Calculated properties

formula, space group, case, theory, remark, a_iso(⁷³Ge) [MHz], anisotropic ⁷³Ge hyperfine coupling constant b (A∥ = a + 2b) [MHz]
diamond-cubic Ge, Fd-3m, "Sn on Ge's site next to interstitial H, at the measured lattice, charge 0, spin 1/2, about C3v symmetry, nucleus: Ge with 3 Ge at 2.43 to 2.45 Å and 1 Sn at 2.60 Å, 2.6 Å from the atom with the most spin, mean of 3 alike", DD-PBE0 on HSE06 geometries, "this charge is never the stable one; sensitive to the k-mesh; rough, as it's sensitive to the k-mesh; the isotropic part lacks core polarization", -5.11, -1.46
alpha-quartz GeO2, P3121, "F on O's site next to Si on Ge's site, charge 0, spin 1/2, about C1 symmetry, nucleus: Ge with 3 O at 1.77 to 1.78 Å, with the most spin", PBEsol on HSE06 geometries, this charge is never the stable one; the isotropic part lacks core polarization, -683, -15.7